crystal & system & functional & remark & result \\
\hline
(101) surface of α-cristobalite SiO$_{2}$ with 4.9 Q³ silanols/nm² & band of the bend of OH bonded to Si (mixed with the Si-O stretch of OH bonded to Si; motion of the slab's own bonds; 2 modes per cell) at the reacting site before the step O-H* + SiMe2(NMe2)2 → O-SiMe(NMe2)2* + CH4, supercell cross-section 1.6 nm² & r2SCAN+rVV10 & not checked against measurements & per-cell infrared absorption intensity for light polarized normal to the surface 7.5 km/mol \\
β-Si$_{3}$N$_{4}$(10$\bar{1}$0) with 4.5 NH$_{2}$/nm² and 4.5 NH/nm² & band of the N-H stretch of weakly hydrogen-bonded NH bonded to two Si (3 modes per cell) at the reacting site after the step N-H* + HfCl4 → N-HfCl3* + HCl, supercell cross-section 1.3 nm² & PBEsol & not checked against measurements; the product may have lower forms; rough, from few k-points & IR intensity per cell summed over both in-plane directions 350 km/mol \\
bare Si(001)-2×1 & band of the Si-H stretch of SiH bonded to Ge and two Si (one mode per cell) at the reacting site after the step Ge2H6(g) → Ge2H5* + H* (at the two atoms of one dimer (bare Si and bare Ge)), supercell cross-section 2.4 nm² & rev-vdW-DF2 & not checked against measurements; the product may have lower forms & per-cell infrared absorption intensity for light polarized normal to the surface 12 km/mol \\